* Ga7AlN5As3 (No. 1), substitutional P on the N site (site 3 of 5), sublattice concentration 1/10: PBEsol (remark: doubtful: it relaxed to a cell whose proportions differ from the given one's by over 8%) ΔE_sub 0.21 eV
* Sr2ZnIn2 (No. 12), substitutional Mg on the Zn site, sublattice concentration 1/6: r2SCAN ΔE_sub 0.22 eV
* BaLaNiBiO6 (No. 8), substitutional Mo on the Bi site, sublattice concentration 1/4: PBEsol (remark: doubtful: the cells may be in different spin or electronic states, so their differences needn't come from the stated change) ΔE_sub -4.38 eV
* PbSn2S3 (No. 164), substitutional In on the Pb site, sublattice concentration 1/4: HSE06 (remark: doubtful: it includes the strain energy of another functional's geometry) ΔE_sub 0.33 eV
* HfPd (Cmcm), Pt substituting for Pd, 1 in 12: r2SCAN ΔE_sub -1.13 eV
* CuH6N2Br (No. 15), substitutional Pb on the Cu site, sublattice concentration 1/4: r2SCAN+D3(BJ) ΔE_sub 0.59 eV
* ordered Cd0.2Hg0.8Te (No. 82), substitutional Sb on the Te site (next to 4 Hg), sublattice concentration 1/15: r2SCAN ΔE_sub 0.99 eV
* zinc blende ZnO, substitutional H on the O site, sublattice concentration 1/16: HSE06 (remark: doubtful: it includes the strain energy of another functional's geometry) ΔE_sub 4.78 eV